Relaxed structures from a DFT study of Sc on Hf's site next to Sr on Hf's site in HfO2 (Pca21)

They can include metastable forms and reference structures, such as a clean host or a free molecule. Learned potentials proposed many of the starting structures, and made any amorphous part.

A periodic cell (Hf46O96ScSr, charge -3), relaxed in r2SCAN:
144
Lattice="-5.2462 -10.0603 5.0588 -5.2462 5.0301 -10.1176 5.2462 -5.0301 -10.1176" pbc="T T T"
Hf -0.147 -1.172 -17.712
O -1.411 -4.872 -16.446
O -1.244 0.07 -16.336
O -3.298 -2.887 -15.862
O -0.709 -2.252 -15.892
Hf -2.464 -6.223 -15.182
Hf 0.175 -3.878 -15.179
Hf -2.446 -1.167 -15.177
O -3.839 -5.222 -13.912
O -1.217 -4.832 -13.909
O -3.838 -0.212 -13.862
O -1.228 0.219 -13.87
O -1.92 -7.193 -13.359
O 0.69 -2.868 -13.367
O -1.929 -2.163 -13.356
O -4.541 -7.897 -13.288
O -4.536 -2.857 -13.341
Hf -2.801 -8.887 -12.651
Hf -5.413 -6.174 -12.678
Hf 2.457 -3.869 -12.654
Hf -0.167 -6.198 -12.647
Hf -2.792 -3.854 -12.647
Hf -0.182 -1.175 -12.646
Hf -2.806 1.188 -12.641
O -3.965 -10.282 -11.383
O -1.377 -9.853 -11.384
O -4.01 -5.22 -11.365
O 1.212 -5.207 -11.428
O 3.798 -4.879 -11.431
O -1.412 -4.847 -11.387
O -4.026 -0.206 -11.362
O -1.412 0.209 -11.37
O -0.741 -2.171 -10.869
O -3.315 -7.909 -10.794
O -5.974 -7.217 -10.85
O -0.699 -7.192 -10.818
O -3.327 -2.87 -10.815
O 1.915 -2.858 -10.844
O -5.932 -2.158 -10.802
O -3.297 2.139 -10.767
Hf -2.439 -11.233 -10.133
Hf -5.074 -8.916 -10.133
Hf 0.175 -8.886 -10.103
Hf -2.459 -6.199 -10.113
Hf 2.797 -6.179 -10.092
Hf -5.08 -3.868 -10.116
Hf 0.164 -3.866 -10.122
Hf -2.462 -1.166 -10.12
Hf -5.079 1.171 -10.122
O -3.846 -10.26 -8.866
O -1.229 -9.874 -8.866
O 1.243 -5.374 -8.947
O 4.149 -4.996 -8.948
O -1.284 -4.797 -8.852
O -3.858 -0.208 -8.851
O -6.465 0.187 -8.853
O -1.231 0.208 -8.863
O -3.862 -5.235 -8.843
O -6.468 -4.832 -8.844
O 0.554 -2.776 -8.432
O -1.934 -12.226 -8.315
O -4.564 -7.894 -8.286
O -1.93 -7.185 -8.295
O 3.302 -7.215 -8.271
O -4.571 -2.887 -8.28
O -7.174 -2.172 -8.29
O -2.001 -2.116 -8.27
O -4.549 2.14 -8.296
O 0.659 -7.952 -8.231
O -7.181 -7.149 -8.214
Hf -0.178 -11.255 -7.581
Hf -2.802 -8.882 -7.604
Hf 2.451 -8.895 -7.577
Hf -5.413 -6.198 -7.569
Hf -0.16 -6.175 -7.593
Hf -8.065 -3.866 -7.565
Hf -2.796 -3.852 -7.588
Sr 2.531 -3.802 -7.577
Hf -5.42 -1.177 -7.592
Hf -0.178 -1.163 -7.613
Hf -2.799 1.171 -7.598
O -4.046 -10.232 -6.35
O -1.399 -9.838 -6.355
O 1.218 -10.269 -6.324
O -9.243 -5.268 -6.329
O -4.023 -5.22 -6.311
O -6.634 -4.811 -6.316
O -1.42 -4.837 -6.323
O -4.019 -0.207 -6.335
O -1.398 0.213 -6.329
O 1.156 -5.311 -6.221
O -0.706 -12.221 -5.824
O -3.325 -7.885 -5.775
O -8.543 -2.86 -5.791
O -3.32 -2.87 -5.751
O -0.7 -2.174 -5.791
O -3.308 2.148 -5.767
O -5.927 -7.167 -5.735
O -0.723 -7.199 -5.739
O -5.923 -2.156 -5.748
O 1.883 -2.851 -5.423
Hf -2.418 -11.224 -5.096
Hf -5.075 -8.885 -5.066
Hf 0.179 -8.869 -5.085
Hf -7.709 -6.183 -5.059
Hf -2.448 -6.2 -5.052
Hf -5.071 -3.856 -5.051
Hf -2.434 -1.174 -5.074
Sc 0.184 -13.92 -5.034
Hf 0.178 -3.867 -5.018
O -3.848 -10.209 -3.829
O -1.208 -9.698 -3.82
O -9.024 -5.235 -3.768
O -3.835 -5.212 -3.785
O -6.446 -4.835 -3.793
O -1.225 -4.839 -3.78
O -3.833 -0.213 -3.808
O -1.215 0.194 -3.817
O -1.847 -11.96 -3.34
O -1.934 -2.171 -3.263
O -4.541 -7.885 -3.236
O -7.164 -7.193 -3.212
O -1.946 -7.152 -3.193
O -4.552 -2.872 -3.216
O 0.633 -2.918 -3.091
Hf -2.775 -8.898 -2.554
Hf -5.41 -6.196 -2.531
Hf -0.167 -6.201 -2.522
Hf -2.786 -3.849 -2.513
Hf -0.183 -1.159 -2.494
O -4.004 -10.278 -1.284
O -1.377 -9.842 -1.268
O -4.022 -5.234 -1.257
O -1.408 -4.846 -1.256
O -3.309 -7.913 -0.705
O -5.928 -7.192 -0.706
O -3.324 -2.874 -0.692
O -0.719 -2.199 -0.715
Hf -2.438 -11.223 0.032
Hf -5.065 -8.904 -0.017
Hf -2.455 -6.214 0.004
O -3.86 -10.26 1.263
O -3.833 -5.232 1.261
O -4.546 -7.9 1.794
